Simulation summary

Crystal & Space group & Method & E_surf [J m-2] \\
\hline
MgSn₆Ge₇Te₁₄ (31̄2̄4) & R3 & r2SCAN+rVV10 & 0.4 \\